DFT results

Formula; Space group; System; lab value; Theory; Result
TiO₂ (titania); No. 154; at the lattice parameters of GeO₂; unstrained TiO2 (anatase, I41/amd): smallest direct gap 3.5 eV; GGA-PBE; calculated smallest valence-to-conduction band gap at the same k-point 3.729 eV
As1 Ga3 P1 Sb1; No. 156; -; -; GGA-PBE; N(E) within ~0.2 eV of E_F 0.021 states/eV per atom